DFT results

crystal, symmetry, case, theory, remark, result
gaseous InMe(iBu)⁻, -, anion of: isobutyl(methyl)indium, ωB97M-V//ωB97X-D3(BJ), -, lowest-energy spin multiplicity 1
4H-CSi, P6₃mc, "Se replacing C, 4H polytype, hexagonal (h) C site, neutral, 1e20 defects/cm³, 300 K, relaxation-time approximation", HSE06 (partly with r²SCAN force constants) + T-matrix and Boltzmann transport, "the same calculation in r2SCAN missed its lab check; from a small supercell, whose images affect the defect strongly", upper cutoff frequency for 50% of the cumulative phonon thermal conductivity 2.4 THz; phonon MFP Λ at κ_cum/κ_L = 50% 1800 nm
F_O at the 180° domain wall parallel to (100) in the tetragonal phase of PbTiO₃, -, "with a and b clamped to SrTiO3, charge +1, defect at (0, 0.5, 0.5) of the non-polar parent's cell, one defect per 65 Å² of wall, wall moving held flat", PBEsol on r²SCAN+rVV10 geometries, not checked against measurements, "domain-wall motion barrier without the defect, for the same wall area 0.317 eV"
amorphous InGaZnO_x (In/Ga/Zn molar ratio 5/1/3), -, "O atom (neighbours In at 2.03 Å (which has 6 O), In at 2.08 Å (6 O), Zn at 2.11 Å (5 O), In at 2.27 Å (6 O)), defect-free, quenched sample 2", r²SCAN ΔSCF, not checked against measurements; a learned potential made the glass, O 1s core-level shift (CLS) from the mean O binding energy in the pristine film 0.07 eV
low-density a-InGaZnO₄ model with ρ = 5.53 g·cm⁻³, -, "O atom (bonded to 2 In and 1 Zn; 3.43 Å from the defect) at an O vacancy holding one H (charge +1; as H on metal; the missing O was bonded to 3 In and 1 Ga; nearest metals Ga at 1.9 Å, In at 2.3 Å, In at 2.4 Å, In at 2.5 Å and In at 3.0 Å)", r2SCAN meta-GGA, "not checked against measurements; a learned potential made the glass; without the cell's charged background, about 0.2 eV higher per unit of positive charge; with the core hole its sign may differ", "O 1s BE shift (initial state only) vs. mean O BE of the defect-free film -0.49 eV; O 1s binding energy shift without final-state effects, relative to the same atom in the absence of the defect 0.09 eV"
clean Mo(110) surface, -, "reaction Mo(CO)6 → Mo(CO)5* + CO* at a full inhibitor layer of 2,2,6,6-tetramethyl-3,5-heptanedione (enol) (bound by Hthd → C11H19O2* + ½ H2; 1.3 per nm²), 1.54 nm² cell, gas at 10 Pa", transition-state theory on rev-vdW-DF2//r²SCAN+rVV10, "not checked against measurements; from a constrained structure, not a true saddle; the rate leaves out the wait in a deeper state, so may be far too fast; the top may be a constrained point on the way into the layer; with estimated vibrations", "k_B T² d ln k/dT for the reaction from the adsorbed state at 250 °C 0.21 eV; log10 of the forward rate constant from the adsorbed state (s⁻¹) at 250 °C 11.4; log10 k_r (reverse reaction, k_r in s⁻¹) at 250 °C -23.9; log10 of the reactive sticking probability at 250 °C -4.1"
Si(100)-(2×1):H with one H per dimer atom, -, "reaction B2H6 → B2H5* + H* (opening one of the surface's Si-Si bonds), 1.18 nm² cell, gas at 10 Pa", transition-state theory on optB88-vdW//r²SCAN+rVV10, r2SCAN+rVV10 missed its lab check on sticking probabilities; a lower path may exist; with estimated vibrations, "log10 of the net rate per site in s⁻¹ at 150 °C, for this reaction in the absence of competing ones -28.6; log10 of the net rate per site in s⁻¹ at 250 °C, for this reaction in the absence of competing ones -22.7; log10 of the net rate per site in s⁻¹ at 350 °C, for this reaction in the absence of competing ones -18.6; log10 of the net rate per site in s⁻¹ at 450 °C, for this reaction in the absence of competing ones -15.7"
α-Al₂O₃, -, "Mg–F complex (Mg_Al–F_O), charge 0, atom: Mg with 5 O at 1.93 to 2.07 Å and 1 F at 1.98 Å, part of the defect", HSE06 ΔSCF on r²SCAN geometries, "such values missed their lab check, which had only other elements; the frozen core may make Mg's shifts 10 to 20% too large", Mg 2p binding energy minus that of magnesium substituting for aluminum in charge state -1 0.85 eV
gaseous NbMe2, -, name: dimethylniobium, PBE0-D3(BJ)//ωB97X-D3(BJ), not checked against measurements; a ground state's spin is unsure, adiabatic electron affinity 0.65 eV; anion vertical detachment energy 0.82 eV
(010)-oriented monoclinic HfO₂ between (110)-oriented tungsten electrodes with an additional 5.6 oxygen atoms per square nanometre, -, O atom (bonded to 2 Hf at 2.00 to 2.06 Å and 1 W at 2.01 Å; 1.9 Å into the monoclinic HfO2(010) from the electrode's outer plane) in a stack, PBEsol ΔSCF on r²SCAN geometries, atoms' shifts narrowly missed their lab check; one small model of the interface; the shift's zero is unsure by a few tenths of an eV, "core-level shift (CLS) of O 1s from its mean binding energy in (010)-oriented monoclinic HfO₂ between 3 and 5.5 Å from the metal -0.53 eV; initial-state component of the O 1s binding-energy shift, referenced to the average peak position in m-HfO₂(010) between 3 and 5.5 Å from the metal -0.14 eV; O 1s binding-energy shift due to final-state screening, relative to the mean line in the monoclinic HfO₂(010) at distances of 3 to 5.5 Å from the metal -0.39 eV"
S-doped Σ3 (111)[11̄0] symmetric tilt grain boundary of fcc Cu, -, one solute atom per 0.66 nm², r2SCAN meta-GGA, only its sign was checked against measurements, "Rice-Wang change in work of separation per solute atom, solute at its most stable site on either fracture surface (negative if embrittling) -2.20 eV; work of separation with solute minus that without, per area (solute at the most stable site of either fracture surface) -0.53 J/m^2"
sulfur grain-boundary diffusion along the CSL Σ5 (210)[001] symmetric tilt boundary in face-centred cubic silver, -, -, RPBE, the same calculation in r2SCAN missed its lab check, sulfur interstitial or interstitialcy migration barrier in the [12̄0] direction 0.26 eV